First-principles data

* monoclinic Pt3PdGe4 in #6: r2SCAN meta-GGA bulk modulus B_0 153 GPa
* Mo5Ag3 in C2/m: PET-OMat-S (machine-learned potential) bulk modulus B_0 177 GPa
* LiPd2Sb in Fm-3m: MACE-MPA-0 (machine-learned potential) bulk modulus B_0 96 GPa
* Cr6SnPb in Pm-3: MACE-MPA-0 (machine-learned potential) bulk modulus B_0 145 GPa
* tetragonal Zr2MoGe2 in #127, using the Ti2MoGe2 cell parameters: r2SCAN meta-GGA bulk modulus B_0 275 GPa
* orthorhombic Pt5Al in #65: DFT (PBEsol) bulk modulus B_0 263 GPa
* monoclinic Ni4Au2Ag3 in #12: PET-OMat-S (machine-learned potential) bulk modulus B_0 138 GPa
* In8Ge3 in C2/m: PET-OMAD-S (machine-learned potential) (remark: doubtful: it relaxed to a cell whose proportions differ from the given one's by over 8%) bulk modulus B_0 43 GPa
* trigonal CdGeTeO6 in #149: HSE06 hybrid DFT bulk modulus B_0 136 GPa
* Ru3Cu2 in R-3m: DFT (PBEsol) bulk modulus B_0 250 GPa
* cubic LiZrCoSi in #216, using the LiZrIrSi cell parameters: MACE-MPA-0+D3(BJ) (machine-learned potential) bulk modulus B_0 84 GPa
* tetragonal Ba2SeH2 in #139: PET-MAD-S 1.6 (machine-learned potential) bulk modulus B_0 35 GPa
* orthorhombic HfZr4In in #65: PET-MAD-S 1.6 (machine-learned potential) bulk modulus B_0 87 GPa
* cubic Zr3AlC in #221: PET-OMat-S (machine-learned potential) bulk modulus B_0 132 GPa
* monoclinic HfSnSe2Te2 in #8: r2SCAN+D3(BJ) bulk modulus B_0 26 GPa
* cubic Hf2Co6C in #225: DFT (PBEsol) (remark: doubtful) bulk modulus B_0 237 GPa
* trigonal PbZnSnS3 in #156: PET-OMAD-S (machine-learned potential) (remark: doubtful: the cell is unstable against strain in DFT) bulk modulus B_0 63 GPa
* trigonal Ba2SrS3 in #164: r2SCAN meta-GGA bulk modulus B_0 47 GPa
* Zn2SiSe4 in I-42d: SevenNet-0 (machine-learned potential) bulk modulus B_0 33 GPa
* fcc Rh: DFT-LDA bulk modulus B_0 332 GPa [expt.: bulk modulus 270.4 GPa (300 K)]
* orthorhombic Fe5CoPt6 in #71: PET-OMat-S (machine-learned potential) bulk modulus B_0 190 GPa
* rhombohedral Zr6CSb in #148: SevenNet-0 (machine-learned potential) bulk modulus B_0 76 GPa
* TiVHf2S8 in P-3m1: rVV10 bulk modulus B_0 41 GPa
* monoclinic Ag2PdAu9 in #12: EAM (force field) bulk modulus B_0 161 GPa
* orthorhombic Zr3SiAs in #63: PET-OMat-S (machine-learned potential) bulk modulus B_0 109 GPa
* rhombohedral Au2AlGaO4 in #166: PET-OMat-S (machine-learned potential) bulk modulus B_0 155 GPa
* rhombohedral CdHgZn3Se5 in #160: MACE-MPA-0 (machine-learned potential) bulk modulus B_0 48 GPa
* Y2SnN in P63/mmc: DFT (PBEsol) bulk modulus B_0 101 GPa
* orthorhombic Co3PtAl4 in #47: DFT (PBEsol) bulk modulus B_0 195 GPa
* cubic CaIn in #221: DFT-LDA bulk modulus B_0 43 GPa
* monoclinic Li2YScS4 in #10: r2SCAN meta-GGA bulk modulus B_0 56 GPa
* orthorhombic CuZn in #59: r2SCAN meta-GGA bulk modulus B_0 129 GPa [expt.: CuZn (phase not stated): bulk modulus 116.2 GPa (293 K, cubic, from single-crystal elastic constants)]